Computed values

[DFT (r2SCAN)] non-crystalline InGaZnO4 formed by cooling at 270 kelvin per picosecond, Ga atom (bonded to 4 O; 2.22 Å from the defect) at interstitial H (charge -1; as a hydroxyl; nearest metals Ga at 2.2 Å, Ga at 2.3 Å, Ga at 2.6 Å, Zn at 2.7 Å and Ga at 2.8 Å) (remark: not checked against measurements; a learned potential made the glass; metals trap two of the electrons, and in HSE06 such forms are almost never as stable as charge +1; includes a lasting rearrangement of the glass; without the cell's charged background, about 0.2 eV higher per unit of positive charge; with the core hole its sign may differ): initial-state Ga 1s binding-energy shift (relative to its element's mean in the defect-free film) = -0.25 eV, initial-state Ga 1s binding-energy shift (relative to the same atom without the defect) = 0.02 eV